DFT results

Q: What does HSE06 give for Sc4InGaAl2O12 in R3 (remark: doubtful: it includes the strain energy of another functional's geometry)?
A: The mixing enthalpy with respect to R3 Sc2InAlO6 and R3 Sc2GaAlO6 is -8.110 meV atom⁻¹.